DFT results

[MS-B86bl] orthorhombic Ba2Au3Ge (space group Imm2): density of states within about 0.2 eV of the Fermi level = 0.483 states/eV per atom
[optB88-vdW] Ag9Cu (space group C2/m), +1% uniaxial strain along [001]: density of states within about 0.2 eV of the Fermi level = 0.242 states/eV per atom
[r²SCAN] tetragonal CuAuSn (space group I4/mmm), (001) plane strained biaxially by +1%: density of states within about 0.2 eV of the Fermi level = 0.287 states/eV per atom, energy relative to the unstrained cell = 0.940 meV/atom, mean in-plane stress, positive in tension = 0.864 GPa
[MS-B86bl] trigonal Co3CuSn4 (space group P3m1): density of states within about 0.2 eV of the Fermi level = 0.690 states/eV per atom, spin polarisation near the Fermi level = -29.49 %, largest spin moment on one atom = 1.965 μB
[GGA-PBEsol] monoclinic Ca2RuIrO6 (space group C2/m): density of states within about 0.2 eV of the Fermi level = 0.622 states/eV per atom, spin polarisation near the Fermi level = -4.00 %, largest spin moment on one atom = 0.205 μB
[r²SCAN+SOC] tetragonal UNiP2 (space group P4/nmm): density of states within about 0.2 eV of the Fermi level = 0.701 states/eV per atom, largest spin moment on one atom = 1.604 μB, largest orbital moment on one atom, in size = 1.134 μB
[GGA-PBEsol] orthorhombic Pd2Fe3Co2 (space group Imm2): density of states within about 0.2 eV of the Fermi level = 0.756 states/eV per atom, spin polarisation near the Fermi level = -61.78 %, largest spin moment on one atom = 2.805 μB
[GGA-PBEsol] tetragonal UPtGa5 (space group P4/mmm): density of states within about 0.2 eV of the Fermi level = 0.904 states/eV per atom, spin polarisation near the Fermi level = 54.65 %